First-principles data

formula & system & theory & magnitude of the imaginary frequency [cm-1] & Mo-Al distance (additional bond between the two reactants) [Å] & Mo-Al Mayer bond order (additional bond between the two reactants) & total Hirshfeld charge on the first reactant's atoms [e] \\
\hline
transition state of the gas-phase ligand exchange Mo(CH2CHCH2)Cp(CO)2 + AlH(CH3)2 → MoHCp(CO)2 + Al(CH2CHCH2)(CH3)2 & 2-step reaction in the singlet state, step 2 & ωB97X-D3(BJ) & 145 & 2.85 & 0.25 & 0.12 \\